Calculations on the strontium iridium oxide Sr$_{2}$IrO$_{3}$ (Immm) with PBEsol yield a bulk modulus of 122 GPa.
Calculations on La2PtSe (P63/mmc) with r2SCAN yield a unit cell dimension a of 4.189 Å and a length of lattice vector c of 15.20 Å.
Calculations on Ge$_\text{Ga}$ in gallium sulfide GaS (R$\bar{3}$m) (on 1 of 14 sublattice sites) with rVV10 yield a substitution energy E$_{sub}$ of 1.78 eV.
With SevenNet-0 (machine-learned potential), we obtain for Hf substituting for Zr (14-fold site) in Zr5Ga4 (P63/mcm) (1 in 20) a substitution energy E$_{sub}$ of 0.11 eV.
Calculations on a (010)-oriented Cd$_{3}$S$_{2}$Te surface (Fdd2) (12.8 Å thick film) with PBEsol yield an electron affinity (EA) of 4.36 eV.
With r2SCAN+SOC, we obtain for Bi$_\text{Ca}^{×}$ in Ca$_{2}$GaBi$_{4}$ intermetallic (I4/mmm) (28-atom supercell, elemental reference states) an E$_{f}$ of 2.99 eV.
Calculations on Sn$_\text{In}$ (site 2 of 4) in ordered In$_{0.8}$Al$_{0.2}$P$_{0.2}$Sb$_{0.8}$ (Cm) (on 1 of 12 sublattice sites) with r2SCAN+D3(BJ)-ATM yield a substitution energy E$_{sub}$ of 1.07 eV.
With PET-OMat-S (machine-learned potential), we obtain for MoRu4Co (P-6m2) a cell volume per atom of 13.7 Å³ per atom.